Cd2HgTe3 (Pmn2_1), (100) facet, 6.9 Å film
functional: r²SCAN+rVV10
electron affinity: 3.77 eV

MgPd3Au3 (P6_3/m), substitutional Cu impurity at the Pd site (Cu_Pd), 1 in 12
functional: r2SCAN
density of states within about 0.4 eV of the Fermi level: 0.307 states/eV per atom

SrPtZn (Pnma), (010) facet, 6.7 Å film
functional: HSE06
remark: doubtful: it includes the strain energy of another functional's geometry
surface energy: 0.84 J/m²

Mg6InGa5 (C2/m), neutral Ga vacancy (site 3 of 3), 24-atom cell, from the pure elements
functional: HSE06
remark: doubtful: it includes the strain energy of another functional's geometry
formation energy: 0.80 eV